Simulation summary

- MgGeO3 (magnesium metagermanate) (P4mm), constrained to the MgTiO3 lattice: LDA effective mass of electrons 0.16 mₑ
- ordered Sr0.75Ca0.25S (P4/mmm): HSE06 calculated Eg^dir 3.373 eV
- Ge4MnNi3Y2 (P-4m2), ε_biax = -1.6% in the (001) plane: PBEsol net magnetic moment μ 0.2 μB/atom
- BiO6SrTa (P312): PBEsol effective mass of electrons 0.46 mₑ
- Au6GaBi (Pmm2): PBEsol density of states N(E) averaged over approximately EF ± 0.2 eV 0.304 states/eV per atom
- MoPt3 (I4/mmm): AM05 (remark: doubtful: it includes the strain energy of another functional's geometry) E_form -0.3 eV per atom
- BPbZr2 (R-3m), constrained to the Zr2GaB lattice: HISS (remark: doubtful) Fermi velocity averaged over the Fermi surface 7.127 10⁵ m/s
- Au2LaSn (R-3m): BEEF-vdW (remark: doubtful: it includes the strain energy of another functional's geometry) E_form -0.7 eV per atom
- Fe6PdPt (P-6m2): rev-vdW-DF2 (remark: doubtful: it includes the strain energy of another functional's geometry) E_form 0.1 eV per atom
- Fr2LiNaSe2 (P-4m2), under uniaxial strain of -1.5% in the [100] direction: HSE06 calculated Eg^dir 2.744 eV, median optical excitation energy 6.474 eV, strain energy Es 0.689 meV/atom, uniaxial stress σ (positive in tension) -0.437 GPa
- Co3MoRu3Ta (P-4m2), +2.25% shear, axes [100] and [001]: r2SCAN density of states N(E) averaged over approximately EF ± 0.2 eV 0.847 states/eV per atom, strain energy Es 3.952 meV/atom, τ 4.291 GPa
- LaRhSiP (P4/nmm): r2SCAN calculated energy band gap 0.0 eV
- AlIn5P3Sb3 (P3m1): MACE-MPA-0 (machine-learned potential) incompressibility 51 GPa
- CoPt7 (Fm-3m), ε_biax = -1% in the (001) plane: r2SCAN (remark: doubtful) density of states N(E) averaged over approximately EF ± 0.2 eV 0.966 states/eV per atom
- In4P4SeZn (R3m), ε_biax = +2.4% in the (0001) plane: r2SCAN direction-averaged hole mass mh (harmonic mean) 0.216 mₑ, strain energy Es 12.20 meV/atom, average in-plane stress (tensile positive) 3.154 GPa
- Cs2LuScSe4 (R-3m): vdW-DF-cx direction-averaged hole mass mh (harmonic mean) 0.418 mₑ
- AlSiO3 (P-31m): r2SCAN direction-averaged hole mass mh (harmonic mean) 0.852 mₑ
- Ca2NCl (calcium nitride chloride) (R-3m): r2SCAN (remark: doubtful) direction-averaged hole mass mh (harmonic mean) 2.558 mₑ
- CdSn5Te6 (C2/m), under uniaxial strain of +2% in the [010] direction: r2SCAN strain energy Es 1.905 meV/atom, uniaxial stress σ (positive in tension) 0.996 GPa
- K4ThSe4 (C2/m): PBEsol G_VRH 9.55 GPa, Young's modulus (Voigt–Reuss–Hill average) 24.63 GPa, ν_VRH 0.289, longitudinal sound velocity vl (polycrystalline) 2.990 km s⁻¹, vt (polycrystal) 1.629 km s⁻¹
- Al2Fe2Si (P-3m1): r2SCAN volumetric mass density 4.978 g/cm³, average nearest-neighbor distance 2.371 Å, lattice parameter a 3.896 Å, c-axis lattice parameter 4.917 Å, average nearest-neighbor distance at the 11-coordinate Fe site 2.478 Å
- 1T-silicon ditelluride (P-3m1), under uniaxial strain of -3% in the [11-20] direction: BEEF-vdW density of states N(E) averaged over approximately EF ± 0.2 eV 0.443 states/eV per atom, Fermi velocity averaged over the Fermi surface 5.343 10⁵ m/s, strain energy Es 4.066 meV/atom, uniaxial stress σ (positive in tension) -1.619 GPa
- Al2As4Ga4PSb (Cm): PBEsol longitudinal sound velocity vl (polycrystalline) 5.113 km s⁻¹, vt (polycrystal) 2.938 km s⁻¹, Debye temperature derived from elastic moduli 340.6 K
- GaLaRu2 (Cmcm): r2SCAN atomic volume 20 Å^3/atom